DFT results

Within PBE, the tetragonal AgInTe2(100) surface (P-42_1m) (3.7 Å film) is found to have a valence band maximum below the vacuum level of 5.0 eV.
Within r²SCAN, delta-H2Ti is found to have an electronic DOS in a window of about ±0.2 eV centered on the Fermi energy of 0.553 states/eV per atom and a Fermi-surface average of vF of 1.975 10⁵ m/s.